Compound, Space group, Method, V/N [A^3/atom]
BSF, "P3m1, No. 156", rev-vdW-DF2, 13.6
MgCu2Ga, "P4/mmm, No. 123", SOGGA, 13.7
LuInV2O8, "I-4, No. 82", r²SCAN+D3(BJ)-ATM, 11.1
Zn2SnSe4, "I-42m, No. 121", PET-OMat-S (machine-learned potential), 26.8
ordered In0.5Ga0.5Sb0.25As0.75, "Cm, No. 8", HSE06, 27.1
Cu3VS3Te, "R3m, No. 160", HSE06, 21.7
HfCoGe2Si2, "R3m, No. 160", r²SCAN+rVV10, 15.9
CaCoRuGe2, "I-4m2, No. 119", HSE06, 17.0